Simulation summary

[HSE06-D3(BJ)//r2SCAN+rVV10] α-quartz SiO2(0001) with a geminal silanol density of 9.7 nm⁻², etch step (*O)SiF3 + NH3(g) → *OH + SiF3(NH2)(g) (NH3 breaking the last Si-O back bond; once the site has reacted with 1 HF), cell area 1.44 nm² (remark: r2SCAN+rVV10 missed its lab check on barriers; a higher saddle may lie on the way): activation barrier relative to the adsorbed reactants = 1.35 eV, transition-state energy relative to the separated reactants = 0.59 eV, activation energy E_a of the reverse reaction from an intermediate = 0.66 eV